r2SCAN+rVV10 run on bare β-Si3N4 (0001) surface, surface Si atom (bonded to 3 N, and to O of the adsorbate; 0.3 Å below the adsorbate-free surface's top heavy atom) beside intact adsorbed acetylacetone (enol), at a coverage of 0.67/nm² (remark: the surface is metastable, as it has a lower form; at best metastable, as a reacted form is lower) finished: d_min(Si–N) = 1.71 Å, Si-N bond length (max) = 1.77 Å, interatomic distance of the Si-O bond (substrate to adsorbate) = 1.70 Å